Crystal, Method, Remark, Result
cyclic adsorbate cyclo[C(CHCH3)CHCHCHCHCH] on a Ru(0001) slab, optB88-vdW//rev-vdW-DF2, the same calculation in rev-vdW-DF2 missed its lab check, formation energy (against CH4(g) and H2(g)) 5.05 eV
cyclo[CH(SiH2)CHCHCHCH] adsorbed on Mo/Si-terminated tetragonal MoSi2(110), RPBE//rev-vdW-DF2, the same calculation in rev-vdW-DF2 missed its lab check, "formation energy (against SiH4(g), CH4(g) and H2(g)) 5.98 eV"